First-principles data

TM run on (0001)-oriented rhombohedral Sn2Se3 surface (#167), 6.5 Å film finished: specific surface energy = 0.14 J m-2
r2SCAN run on (110)-oriented tetragonal Cu2AgMg3 surface (#123), 6.6 Å film finished: specific surface energy = 1.06 J m-2
EAM (force field) run on (001)-oriented cubic Al12Co surface (#204), 11.1 Å film finished: specific surface energy = 1.19 J m-2
r2SCAN+SOC run on (11-20)-oriented trigonal LaSr2Te3 surface (#164), 9.2 Å film (remark: doubtful: it includes the strain energy of another functional's geometry) finished: specific surface energy = 0.68 J m-2
PBEsol run on (100)-oriented monoclinic VZrSe4 surface (#4), 11.1 Å film (remark: doubtful: the cells may differ in a second way, such as a distortion that only some of them made, so their differences needn't come from the stated change) finished: specific surface energy = 0.03 J m-2
PET-MAD-S 1.6 (machine-learned potential) run on BeTlBr3 (C2/m), (001) surface, 21.7 Å film finished: specific surface energy = 0.05 J m-2
r2SCAN+SOC run on ZrPtIn (F-43m), (110) surface, 11.2 Å film (remark: doubtful: it includes the strain energy of another functional's geometry) finished: specific surface energy = 1.51 J m-2
PET-OMat-S (machine-learned potential) run on BaHo2PdO5 (P4/mbm), (101) surface, 4.3 Å film finished: specific surface energy = 1.04 J m-2
LDA run on (101)-oriented tetragonal In2BaTe4 surface (#125), 10.9 Å film (remark: doubtful: it includes the strain energy of another functional's geometry) finished: specific surface energy = 0.51 J m-2
PET-OMAD-S (machine-learned potential) run on (10-11)-oriented rhombohedral CaSr8Ba6 surface (#148), 8.6 Å film finished: specific surface energy = 0.27 J m-2
PBEsol run on NbNi2Sn (Fm-3m), (110) surface, 10.8 Å film finished: specific surface energy = 1.54 J m-2
r2SCAN+SOC run on (0001)-oriented rhombohedral Mo2WV2 surface (#166), 17.7 Å film finished: specific surface energy = 3.29 J m-2